(111) face of bare copper, ordered monolayer of the phosphonic acid C12H27O3P (R-PO(OH)2 → RPO3* + H2, R = dodecyl), 3.64 molecules per nm², 1 per cell; rev-vdW-DF2 (remark: this kind of calculation missed its lab check; such changes were mostly too negative); change in work function on coating: -0.71 eV
bare monoclinic HfO2(-111), ordered monolayer of the carboxylic acid C5H10O2 (R-COOH → RCOO* + H*, R = butyl, H* on a surface anion), 4.58 molecules per nm², 2 per cell; r2SCAN+rVV10 on rev-vdW-DF2 geometries (remark: this kind of calculation missed its lab check; such changes were mostly too negative); change in work function on coating (the step in the vacuum level, with no band bending): -1.54 eV
adsorbate-free Cu₂O(111), ordered monolayer of the phosphonic acid C2H7O3P (R-PO(OH)2 → RPO3H* + H*, R = ethyl, H* on a surface anion), 4.84 molecules per nm², 3 per cell; r2SCAN+rVV10 on rev-vdW-DF2 geometries (remark: this kind of calculation missed its lab check; such changes were mostly too negative; a non-stoichiometric surface may be more stable; not every molecule is bonded to the surface; protons moved, so the layer isn't quite the equation's product; includes a rearrangement of the surface); change in work function on coating (the step in the vacuum level, with no band bending): -1.14 eV
adsorbate-free TiN(100), ordered monolayer of the carboxylic acid C9H18O2 (R-COOH → RCOO* + ½ H2, R = octyl), 3.74 molecules per nm², 1 per cell; r2SCAN+rVV10 on rev-vdW-DF2 geometries (remark: this kind of calculation missed its lab check; such changes were mostly too negative); change in work function on coating: 0.26 eV
adsorbate-free α-Al₂O₃(0001), ordered monolayer of the thiol C11H24OS (R-SH → RS* + H*, R = 11-hydroxyundecyl, H* on a surface anion), 3.41 molecules per nm², 2 per cell; r2SCAN+rVV10 on rev-vdW-DF2 geometries (remark: this kind of calculation missed its lab check; such changes were mostly too negative); change in work function on coating (the step in the vacuum level, with no band bending): 1.18 eV
(0001) face of bare cobalt, ordered monolayer of the phosphonic acid C8H19O3P (R-PO(OH)2 → RPO3H* + ½ H2, R = octyl), 3.17 molecules per nm², 1 per cell; rev-vdW-DF2 (remark: this kind of calculation missed its lab check; such changes were mostly too negative); change in work function on coating: -1.08 eV
α-cristobalite SiO2(101) with 4.9 single silanols per nm², ordered monolayer of the silanetriol C4H12O3Si (O-H* + R-Si(OH)3 → O-Si(OH)2R* + H2O, R = butyl), 2.45 molecules per nm², 1 per cell; r2SCAN+rVV10 on rev-vdW-DF2 geometries (remark: this kind of calculation missed its lab check; such changes were mostly too negative; the silanes aren't cross-linked); change in work function on coating (the step in the vacuum level, with no band bending): -0.01 eV
bare Ta(110), ordered monolayer of the thiol C2H6S (R-SH → RS* + ½ H2, R = ethyl), 5.21 molecules per nm², 2 per cell; BEEF-vdW on rev-vdW-DF2 geometries (remark: this kind of calculation missed its lab check; such changes were mostly too negative); change in work function on coating: -2.37 eV
(110) face of bare tungsten, ordered monolayer of the thiol C10H5F17S (R-SH → RS* + ½ H2, R = 1H,1H,2H,2H-perfluorodecyl), 3.54 molecules per nm², 1 per cell; BEEF-vdW on rev-vdW-DF2 geometries (remark: this kind of calculation missed its lab check; such changes were mostly too negative); change in work function on coating: 0.05 eV
(110) face of bare molybdenum, ordered monolayer of the phosphonic acid C6H6F9O3P (R-PO(OH)2 → RPO3H* + ½ H2, R = 1H,1H,2H,2H-perfluorohexyl), 3.58 molecules per nm², 1 per cell; rev-vdW-DF2 (remark: this kind of calculation missed its lab check; such changes were mostly too negative); change in work function on coating: -0.17 eV
clean (001) surface of monoclinic WO₃, ordered monolayer of the phosphonic acid C2H7O3P (R-PO(OH)2 → RPO3H* + H*, R = ethyl, H* on a surface anion), 1.84 molecules per nm², 1 per cell; r2SCAN+rVV10 on rev-vdW-DF2 geometries (remark: this kind of calculation missed its lab check; such changes were mostly too negative; protons moved, so the layer isn't quite the equation's product); change in work function on coating (the step in the vacuum level, with no band bending): -1.18 eV
bare Ag(111), ordered monolayer of the thiol C11H24S (R-SH → RS* + ½ H2, R = undecyl), 3.97 molecules per nm², 2 per cell; optB88-vdW on rev-vdW-DF2 geometries (remark: this kind of calculation missed its lab check; without the metal adatoms that real thiolates bind; such changes were mostly too negative; noisy by about 0.05 eV); change in work function on coating: -0.68 eV
bare wurtzite ZnO(10-10), ordered monolayer of the thiol C10H5F17S (R-SH → RS* + H*, R = 1H,1H,2H,2H-perfluorodecyl, H* on a surface anion), 2.39 molecules per nm², 2 per cell; rev-vdW-DF2 (remark: this kind of calculation missed its lab check; such changes were mostly too negative); change in work function on coating (the step in the vacuum level, with no band bending): -0.28 eV
clean (1̄11) surface of monoclinic ZrO₂, ordered monolayer of the phosphonic acid C12H27O3P (R-PO(OH)2 → RPO3H* + H*, R = dodecyl, H* on a surface anion), 4.51 molecules per nm², 2 per cell; optB88-vdW on rev-vdW-DF2 geometries (remark: this kind of calculation missed its lab check; such changes were mostly too negative; a proton has passed between the heads, so the equation gives their average form); change in work function on coating (the step in the vacuum level, with no band bending): -1.05 eV
(0001) face of bare ruthenium, ordered monolayer of the thiol C11H25NS (R-SH → RS* + ½ H2, R = 11-aminoundecyl), 5.29 molecules per nm², 1 per cell; BEEF-vdW on rev-vdW-DF2 geometries (remark: this kind of calculation missed its lab check; such changes were mostly too negative); change in work function on coating: -2.45 eV
(111) face of Si with one Si–H bond per top-layer atom, ordered monolayer of the alkyne C10H18 (Si-H* + R-C≡CH → Si-CH=CHR*, R = octyl), 3.13 molecules per nm², 2 per cell; r2SCAN+rVV10 on rev-vdW-DF2 geometries (remark: this kind of calculation missed its lab check; such changes were mostly too negative); change in work function on coating (the step in the vacuum level, with no band bending): -0.93 eV